Simulation summary

HSE06@PBE gives InGa₂Al₂As₅ (indium gallium aluminum arsenide) (Cm, No. 8) a theoretical smallest direct gap of 1.193 eV. PBE predicts that SnSi₃O₈ (C2, No. 5) has a lowest optical phonon frequency at Γ (imaginary shown as negative) of 69.80 cm⁻¹.